At the r2SCAN+rVV10 level, the (11-22) surface of CuSb in P6_3/mmc shows a γ_surf of 0.85 J/m².
According to r2SCAN meta-GGA, the (101) surface of Cu2BeSiTe4 in I-42m has a γ_surf of 0.44 J/m².
According to r2SCAN meta-GGA, the (332) surface of Hf4AlP in P4/mcc has a γ_surf of 2.09 J/m².
According to r2SCAN+rVV10, the (001) surface of Bi3AsTe6 in Pm has a γ_surf of 0.16 J/m².
According to r2SCAN meta-GGA, the (0001) surface of Lu3Mg2CrS8 in R-3m has a γ_surf of 0.90 J/m².
According to r2SCAN+rVV10, the (01-12) surface of HoAu3Ga7 in R-3c has a γ_surf of 1.29 J/m².
According to r2SCAN meta-GGA, the (001) surface of Zr3Ga5 in Cmcm has a γ_surf of 1.71 J/m².
At the r2SCAN+D4 level, the (10-2) surface of AcSiSe3 in P21/c shows a γ_surf of 0.52 J/m².
According to r2SCAN meta-GGA, the (101) surface of La3ZnO in Imma has a γ_surf of 0.88 J/m².
At the r2SCAN+rVV10 level, the (01-13) surface of La2TeS2 in P-3m1 shows a γ_surf of 0.71 J/m².
According to r2SCAN+rVV10, the (110) surface of Al2SbP in I-42d has a γ_surf of 0.91 J/m².
At the r2SCAN meta-GGA level, the (111) surface of half-Heusler ZrRhBi (remark: may be polar) shows a γ_surf of 1.67 J/m².
At the r2SCAN+rVV10 level, the (101) surface of BaLaCuSe3 in Pnma shows a γ_surf of 0.66 J/m².
At the r2SCAN+rVV10 level, the (101) surface of Nb8Ru in Fmmm shows a γ_surf of 2.92 J/m².
According to r2SCAN+rVV10, the (100) surface of Ba3AlSb3 in Cmce has a γ_surf of 0.43 J/m².
At the r2SCAN meta-GGA level, the (111) surface of Cs2InAlF6 in Fm-3m (remark: perhaps lowered by a distortion) shows a γ_surf of 0.47 J/m².